Computed values

With RPBE//rev-vdW-DF2, we obtain for the reaction cyclo[CCH(O)CHCHCH]* + O* → cyclo[CCCH(O)CHCH]* + OH* on Ru(10-15) a barrier height from the separately adsorbed reactants of 1.71 eV.